Calculated properties

HSE06 + spin-orbit coupling predicts that the AlAs0.8125P0.1875/Al0.3125Ga0.6875As interface grown on GaAs(001) has a conduction band offset E_c(Al0.3125Ga0.6875As) − E_c(AlAs0.8125P0.1875) of 0.232 eV, a valence band offset E_v(AlAs0.8125P0.1875) − E_v(Al0.3125Ga0.6875As) of -0.474 eV, a calculated band gap of AlAs0.8125P0.1875 of 1.96 eV and a calculated band gap of Al0.3125Ga0.6875As of 1.72 eV.

a dielectric-dependent hybrid + spin-orbit coupling predicts that the K0.5Na0.5TaO3/SrHfO3 interface grown on KTaO3(001) (remark: this method failed a lab check: barrier for electrons) has a conduction band offset E_c(SrHfO3) − E_c(K0.5Na0.5TaO3) of 2.23 eV.

HSE06 + spin-orbit coupling predicts that the Zn0.6875Cd0.3125Se/Hg0.3125Zn0.5625Mg0.125S0.3125Se0.6875 interface grown on Zn0.875Cd0.125Se(001) has a conduction band offset E_c(Hg0.3125Zn0.5625Mg0.125S0.3125Se0.6875) − E_c(Zn0.6875Cd0.3125Se) of -0.382 eV, a valence band offset E_v(Zn0.6875Cd0.3125Se) − E_v(Hg0.3125Zn0.5625Mg0.125S0.3125Se0.6875) of 0.0382 eV, a calculated band gap of Zn0.6875Cd0.3125Se of 1.90 eV and a calculated band gap of Hg0.3125Zn0.5625Mg0.125S0.3125Se0.6875 of 1.56 eV.

HSE06 + spin-orbit coupling gives the Al0.125Ga0.875N/In0.0625Ga0.9375N interface grown on GaN(0001) a conduction band offset E_c(In0.0625Ga0.9375N) − E_c(Al0.125Ga0.875N) of -0.316 eV, a calculated band gap of Al0.125Ga0.875N of 3.47 eV and a calculated band gap of In0.0625Ga0.9375N of 2.96 eV.

HSE06 + spin-orbit coupling predicts that GaAs0.875P0.125/Al0.3125Ga0.6875As on GaAs(110) has a conduction band offset E_c(Al0.3125Ga0.6875As) − E_c(GaAs0.875P0.125) of 0.194 eV, a valence band offset E_v(GaAs0.875P0.125) − E_v(Al0.3125Ga0.6875As) of 0.139 eV, a calculated band gap of GaAs0.875P0.125 of 1.39 eV and a calculated band gap of Al0.3125Ga0.6875As of 1.72 eV.

HSE06 + spin-orbit coupling predicts that the In0.5Al0.5P/Al0.375Ga0.625As interface grown on GaAs(001) has a conduction band offset E_c(Al0.375Ga0.625As) − E_c(In0.5Al0.5P) of 0.166 eV, a valence band offset E_v(In0.5Al0.5P) − E_v(Al0.375Ga0.625As) of -0.553 eV, a calculated band gap of In0.5Al0.5P of 2.20 eV and a calculated band gap of Al0.375Ga0.625As of 1.81 eV.

HSE06 + spin-orbit coupling gives the Al0.875Ga0.125As/GaAs interface grown on GaAs(001) a conduction band offset E_c(GaAs) − E_c(Al0.875Ga0.125As) of -0.152 eV, a valence band offset E_v(Al0.875Ga0.125As) − E_v(GaAs) of -0.509 eV, a calculated band gap of Al0.875Ga0.125As of 1.96 eV and a calculated band gap of GaAs of 1.30 eV.

HSE06 + spin-orbit coupling gives the GaAs0.875P0.125/In0.125Ga0.875P0.8125Sb0.1875 interface grown on GaAs0.875P0.125(001) a conduction band offset E_c(In0.125Ga0.875P0.8125Sb0.1875) − E_c(GaAs0.875P0.125) of 0.244 eV, a valence band offset E_v(GaAs0.875P0.125) − E_v(In0.125Ga0.875P0.8125Sb0.1875) of 0.0188 eV, a calculated band gap of GaAs0.875P0.125 of 1.47 eV and a calculated band gap of In0.125Ga0.875P0.8125Sb0.1875 of 1.73 eV.

HSE06 + spin-orbit coupling predicts that InAs/In0.1875Al0.8125Sb on InAs(001) has a conduction band offset E_c(In0.1875Al0.8125Sb) − E_c(InAs) of 1.35 eV, a valence band offset E_v(InAs) − E_v(In0.1875Al0.8125Sb) of -0.376 eV, a calculated band gap of InAs of 0.300 eV and a calculated band gap of In0.1875Al0.8125Sb of 1.27 eV.

HSE06 + spin-orbit coupling predicts that the Al0.125Ga0.875Sb/In0.125Al0.3125Ga0.5625Sb interface grown on GaSb(001) has a conduction band offset E_c(In0.125Al0.3125Ga0.5625Sb) − E_c(Al0.125Ga0.875Sb) of 0.170 eV, a valence band offset E_v(Al0.125Ga0.875Sb) − E_v(In0.125Al0.3125Ga0.5625Sb) of 0.0290 eV, a calculated band gap of Al0.125Ga0.875Sb of 0.716 eV and a calculated band gap of In0.125Al0.3125Ga0.5625Sb of 0.915 eV.

HSE06 + spin-orbit coupling predicts that the In0.1875Al0.0625Ga0.75As/Al0.875Ga0.125As interface grown on GaAs(001) has a conduction band offset E_c(Al0.875Ga0.125As) − E_c(In0.1875Al0.0625Ga0.75As) of 0.298 eV, a valence band offset E_v(In0.1875Al0.0625Ga0.75As) − E_v(Al0.875Ga0.125As) of 0.545 eV, a calculated band gap of In0.1875Al0.0625Ga0.75As of 1.12 eV and a calculated band gap of Al0.875Ga0.125As of 1.96 eV.

HSE06 + spin-orbit coupling gives the AlAs0.125Sb0.875/AlSb interface grown on InAs(001) a conduction band offset E_c(AlSb) − E_c(AlAs0.125Sb0.875) of 0.00705 eV, a valence band offset E_v(AlAs0.125Sb0.875) − E_v(AlSb) of -0.0844 eV, a calculated band gap of AlAs0.125Sb0.875 of 1.50 eV and a calculated band gap of AlSb of 1.42 eV.